## Pca2₁ HfO2 with 6.25% Er on cation sites, compensated by vacancies on 1.56% of O sites, (001) film with ε_xx = ε_yy = 0% in the film plane, one Hf30Er2O63 SQS supercell, homogeneous reversal, former spacer layers carrying the polarization afterwards and former polar layers acting as spacers
DFT-PBEsol results
remark: not checked against measurements
total energy change on polarization reversal with the dopant configuration frozen: 16.0 meV per formula unit
P_s = ΔP/2 along the c axis: 49.5 μC/cm2

## Sc/V co-substituted Pca2₁ ZrO2 (Sc on 9.38% of cation sites, V on 9.38% of cation sites), zero external stress, single Zr26Sc3V3O64 SQS cell, concerted ferroelectric switching via tetragonal geometry
DFT-r2SCAN results
remark: not checked against measurements
total energy change on polarization reversal with the dopant configuration frozen: -1.0 meV per formula unit
P_s = ΔP/2 along the c axis: 40.7 μC/cm2

## Ca-Ti co-doped wurtzite Al0.67Sc0.33N with 4.17% Ca and 4.17% Ti on the cation sites, unstressed, one Al28Sc16Ti2Ca2N48 SQS, uniform polarity inversion across the flat-layer hexagonal state
DFT (LDA) results
remark: not checked against measurements
total energy change on polarization reversal with the dopant configuration frozen: 14.0 meV per formula unit
P_s = ΔP/2 along the c axis: 103.0 μC/cm2

## Sc/W co-substituted Pca2₁ ZrO2 (Sc on 12.5% of cation sites, W on 6.25% of cation sites), σ = 0, one Zr26Sc4W2O64 SQS supercell, coherent polarization reversal with polar/spacer layer exchange
DFT (LDA) results
remark: not checked against measurements
total energy change on polarization reversal with the dopant configuration frozen: -2.0 meV per formula unit
P_s = ΔP/2 along the c axis: 54.5 μC/cm2

## Mg/Ta co-substituted Pca2₁ Hf0.5Zr0.5O2 (Mg on 3.12% of cation sites, Ta on 6.25% of cation sites), σ = 0, one Zr15Hf14Ta2MgO64 SQS supercell, coherent polarization reversal with polar/spacer layer exchange
DFT (LDA) results
remark: not checked against measurements
total energy change on polarization reversal with the dopant configuration frozen: -0.5 meV per formula unit
P_s = ΔP/2 along the c axis: 56.6 μC/cm2

## Sr/Ta co-substituted Pca2₁ ZrO2 (Sr on 6.25% of cation sites, Ta on 12.5% of cation sites), zero external stress, single Zr26Ta4Sr2O64 SQS cell, concerted ferroelectric switching via tetragonal geometry
DFT-PBEsol results
remark: not checked against measurements; the tetragonal structure is distorted
total energy change on polarization reversal with the dopant configuration frozen: -11.9 meV per formula unit
P_s = ΔP/2 along the c axis: 50.6 μC/cm2